{"formula": "Ge6V6Y", "sg": "Immm", "xc": "r2SCAN", "Y 4d projected DOS at the Fermi level (states/eV per Y atom)": 0.10, "V 3d projected DOS at the Fermi level (states/eV per V atom)": 0.58, "Ge 4s projected DOS at the Fermi level (states/eV per Ge atom)": 0.007, "Ge 4p projected DOS at the Fermi level (states/eV per Ge atom)": 0.073}
{"formula": "Ca2PdZn3", "sg": "R-3m", "xc": "r2SCAN", "elastic modulus c11 [GPa]": 100, "elastic modulus c12 [GPa]": 47.7, "elastic modulus c13 [GPa]": 45.8, "elastic modulus c33 [GPa]": 119, "elastic modulus c44 [GPa]": 34.1, "elastic modulus c14 [GPa]": 7.7}